{"formula": "Pb₂Sn₂SeS₃", "sg": "Cmmm, no. 65", "case": "+1% strain applied along the [001] axis", "xc": "N12", "energy relative to the unstrained cell [meV/atom]": 0.418, "uniaxial stress, positive in tension [GPa]": 0.619}